crystal  case  theory  remark  result
OH-terminated m-HfO2(-111) (terminal OH: 2.3 nm⁻², bridging OH: 2.3 nm⁻²)  C atom (bonded to 2 O and C) of intact adsorbed EtCOOH, coverage 0.76 per nm²  r2SCAN+rVV10  at best metastable, as a reacted form is lower  length of the shortest carbon–oxygen bond 1.25 Å; maximum C–O bond length 1.28 Å; interatomic distance between bonded C atoms 1.50 Å; height h above the top non-H atom of the adsorbate-free slab 1.5 Å
bare NiAl(110) surface  C atom (bonded to 2 O and C) of intact adsorbed acetic acid, coverage 1.08 per nm²  r2SCAN+rVV10  at best metastable, as a reacted form is lower  length of the shortest carbon–oxygen bond 1.24 Å; maximum C–O bond length 1.30 Å; interatomic distance between bonded C atoms 1.49 Å; height h above the top non-H atom of the adsorbate-free slab 3.1 Å
adsorbate-free W (110) facet  C atom (bonded to 2 O and C, and to W of the surface) of intact adsorbed EtCOOH, coverage 0.88 per nm²  r2SCAN+rVV10  -  length of the shortest carbon–oxygen bond 1.45 Å; maximum C–O bond length 1.47 Å; interatomic distance between bonded C atoms 1.51 Å; interatomic distance of the C-W bond (adsorbate to substrate) 2.20 Å; height h above the top non-H atom of the adsorbate-free slab 2.0 Å
clean (-111) face of ZrO2 in the monoclinic phase  C atom (in C2H3O2; bonded to 2 O and C) of reacted acetic acid (split into C2H3O2 (on Zr) and H (on O)), coverage 0.75 per nm²  r2SCAN+rVV10  other products may be lower  length of the shortest carbon–oxygen bond 1.26 Å; maximum C–O bond length 1.27 Å; interatomic distance between bonded C atoms 1.50 Å; height h above the top non-H atom of the adsorbate-free slab 1.5 Å